DFT results

## triclinic BrI5InNaSr2 in P1
MACE-MPA-0 (machine-learned potential) results
bulk modulus: 15 GPa

## tetragonal CuGaZr4 in I422
DFT (r2SCAN) results
calculated band gap: 0.00 eV

## orthorhombic ordered In0.5Al0.5P0.5As0.5 in P2221
PET-OMAD-S (machine-learned potential) results
volume: 24.0 Å³ per atom

## trigonal CN2Nb6 in P-31m
WC results
calculated band gap: 0.00 eV

## tetragonal ordered K0.5Li0.5GaS2 in I-4
GAM results
volume: 24.2 Å³ per atom

## monoclinic ordered CuAlSe0.5S0.5Te in C2, +1.5% uniaxial strain along [010]
optB88-vdW results
calculated band gap: 0.70 eV

## Ca2HfSnO6 in C2/m, on the lattice of Sr2HfSnO6
DFT (r2SCAN) results
mean distance to the nearest neighbour: 2.160 Å
mean distance from the Ca site to its 5 nearest neighbours: 2.476 Å

## triclinic BrGaI2 in P-1, at 2 GPa
HSE06+D3 results
calculated smallest direct gap: 2.943 eV

## tetragonal NaOSbSr2 in P4/mmm
DFT (r2SCAN) results
energy of formation: -1.81 eV per atom

## orthorhombic Ga3Mo3Nb3Sc2Ti in Cmm2
DFT-PBEsol results
remark: doubtful: it relaxed to a cell whose proportions differ from the given one's by over 8%
density of states within about 0.4 eV of the Fermi level: 0.640 states/eV per atom
shear modulus (Hill average): 56.75 GPa
Young's modulus (Hill average): 150.9 GPa
highest zone-centre vibration of the computed cell: 282.8 cm⁻¹
energy of mixing from TiNbMoGa and ScNbMoGa in the P4mm structure: 6.446 meV/atom
Poisson's ratio (Hill average): 0.330

## rhombohedral HfPt2S6 in R-3
rev-vdW-DF2 results
mean electron mass: 0.79 electron masses

## L10-ordered IrMn
DFT (r2SCAN) results
net moment: 0.00 μB per atom

## orthorhombic ordered Al0.5Ga0.5Sb0.25As0.75 in Pmm2, +1.5% biaxial strain in the (001) plane
DFT-PBEsol results
remark: without LO-TO splitting
top optical phonon: 358 cm⁻¹

## orthorhombic Hg2MgS3 in Cmc21
PET-OMAD-S (machine-learned potential) results
volume: 24.3 Å³ per atom

## hexagonal Cu2SbTe in P-6m2
hybrid DFT (HSE06) results
density of states within about 0.2 eV of the Fermi level: 0.418 states/eV per atom

## monoclinic BaFMgO4P in C2/c
WC results
calculated band gap: 5.06 eV